[r²SCAN+rVV10] Cl-passivated Si(111) slab, one Cl per top Si atom, with 1.7 Cl per square nanometre adsorbed on it, A = 1.15 nm² per surface cell (remark: a rebuilt layer, which a real surface needn't reach): mean Bader charge before the modification (surface Si bonded to 1 Cl of the added atoms) = -0.01 e, mean length of the intact back bonds to Si before the modification (surface Si bonded to 1 Cl of the added atoms) = 2.354 Å, mean length of the intact back bonds to Si after the modification (surface Si bonded to 1 Cl of the added atoms) = 2.321 Å
[r²SCAN+rVV10] copper (111) surface, bare before adsorption, with 6.1 × 10¹⁴ O atoms/cm² adsorbed, A = 0.66 nm² per surface cell: mean Bader charge before the modification (surface Cu bonded to 1 O of the added atoms) = -0.03 e, mean Bader charge after the modification (surface Cu bonded to 1 O of the added atoms) = 0.31 e, mean length of the intact back bonds to Cu before the modification (surface Cu bonded to 1 O of the added atoms) = 2.513 Å, mean length of the intact back bonds to Cu after the modification (surface Cu bonded to 1 O of the added atoms) = 2.519 Å
[r²SCAN+rVV10] amorphous Al2O3 with 7.2 HF nm⁻² adsorbed on the clean surface, A = 1.11 nm² per surface cell (remark: a rebuilt layer, which a real surface needn't reach; one patch of a glass that a learned potential made): mean Bader charge before the modification (surface O bonded to 1 H of the added atoms) = -1.71 e, mean Bader charge after the modification (surface O bonded to 1 H of the added atoms) = -1.50 e, mean length of the intact back bonds to Al before the modification (surface O bonded to 1 H of the added atoms) = 1.761 Å, mean length of the intact back bonds to Al after the modification (surface O bonded to 1 H of the added atoms) = 1.845 Å
[r²SCAN+rVV10] amorphous HfO2 with 10.0 HBr nm⁻² adsorbed on the clean surface, A = 1.20 nm² per surface cell (remark: a rebuilt layer, which a real surface needn't reach; one patch of a glass that a learned potential made): mean Bader charge before the modification (surface Hf bonded to 1 Br of the added atoms) = 2.66 e, mean Bader charge after the modification (surface Hf bonded to 1 Br of the added atoms) = 2.69 e, mean length of the intact back bonds to O before the modification (surface Hf bonded to 1 Br of the added atoms) = 2.109 Å, mean length of the intact back bonds to O after the modification (surface Hf bonded to 1 Br of the added atoms) = 2.125 Å
[r²SCAN+rVV10] molybdenum (100) surface, bare before adsorption, with 1.3 × 10¹⁴ S atoms/cm² adsorbed, A = 0.79 nm² per surface cell (remark: a rebuilt layer, which a real surface needn't reach; r2SCAN+rVV10's magnetism here may be an artefact): mean Bader charge before the modification (surface Mo bonded to 1 S of the added atoms) = -0.07 e, mean Bader charge after the modification (surface Mo bonded to 1 S of the added atoms) = 0.14 e, mean length of the intact back bonds to Mo before the modification (surface Mo bonded to 1 S of the added atoms) = 2.709 Å, mean length of the intact back bonds to Mo after the modification (surface Mo bonded to 1 S of the added atoms) = 2.802 Å
[r²SCAN+rVV10] (10-10) face of beta-Si3N4, initially unpassivated, after 0.8 N per square nanometer are each substituted with 3 F, A = 1.32 nm² per surface cell (remark: a rebuilt layer, which a real surface needn't reach): mean Bader charge before the modification (surface Si bonded to 1 F of the added atoms) = 3.12 e, mean Bader charge after the modification (surface Si bonded to 1 F of the added atoms) = 3.26 e, mean length of the intact back bonds to N before the modification (surface Si bonded to 1 F of the added atoms) = 1.644 Å, mean length of the intact back bonds to N after the modification (surface Si bonded to 1 F of the added atoms) = 1.729 Å
[r²SCAN+rVV10] a rearranged form of fluorinated rutile TiO2(110), with terminal F and bridging F, after adsorbing 3.5 HF per nm², 1.15 nm² cell (remark: a rebuilt layer, which a real surface needn't reach; sensitive to the slab's thickness): mean Bader charge before the modification (surface O bonded to 1 H of the added atoms) = -0.99 e, mean Bader charge after the modification (surface O bonded to 1 H of the added atoms) = -1.23 e, mean length of the intact back bonds to Ti before the modification (surface O bonded to 1 H of the added atoms) = 1.808 Å, mean length of the intact back bonds to Ti after the modification (surface O bonded to 1 H of the added atoms) = 1.951 Å
[r²SCAN+rVV10] initially bare Si0.5Ge0.5(100), with buckled dimers (p(2×2)), after adsorbing 3.3 HF per nm², A = 1.23 nm² per surface cell (remark: one random arrangement of the alloy): mean Bader charge before the modification (surface Si bonded to 1 F of the added atoms) = 0.03 e, mean Bader charge after the modification (surface Si bonded to 1 F of the added atoms) = 1.03 e, mean length of the intact back bonds to Ge, Si before the modification (surface Si bonded to 1 F of the added atoms) = 2.382 Å, mean length of the intact back bonds to Ge, Si after the modification (surface Si bonded to 1 F of the added atoms) = 2.399 Å
[r²SCAN+rVV10] AlN(10-10), with one NH2 on each top Al and one H on each top N, after adsorbing 4.3 HF per nm², 0.93 nm² cell: mean Bader charge before the modification (surface N bonded to 1 H of the added atoms) = -1.55 e, mean Bader charge after the modification (surface N bonded to 1 H of the added atoms) = -1.30 e
[r²SCAN+rVV10] InP(110) + 8.2 F/nm² (adsorbed on the bare surface), A = 1.47 nm² per surface cell (remark: a rebuilt layer, which a real surface needn't reach): mean Bader charge before the modification (surface P bonded to 1 F of the added atoms) = -0.82 e, mean Bader charge after the modification (surface P bonded to 1 F of the added atoms) = 0.78 e
[r²SCAN+rVV10] α-quartz SiO2(0001) with an initial geminal silanol density of 9.7 OH nm⁻², following HF adsorption at 4.2 nm⁻², A = 1.44 nm² per surface cell (remark: a rebuilt layer, which a real surface needn't reach): mean Bader charge before the modification (lifted surface O bonded to 1 H of the added atoms) = -1.49 e, mean Bader charge after the modification (lifted surface O bonded to 1 H of the added atoms) = -1.22 e
[r²SCAN+rVV10] initially clean monoclinic ZrO2(-111) with 5.3 O per nm² each replaced by 2 F, A = 1.33 nm² per surface cell: mean Bader charge before the modification (surface Zr bonded to 2 F of the added atoms) = 2.65 e, mean Bader charge after the modification (surface Zr bonded to 2 F of the added atoms) = 2.72 e, mean length of the intact back bonds to O before the modification (surface Zr bonded to 2 F of the added atoms) = 2.155 Å, mean length of the intact back bonds to O after the modification (surface Zr bonded to 2 F of the added atoms) = 2.150 Å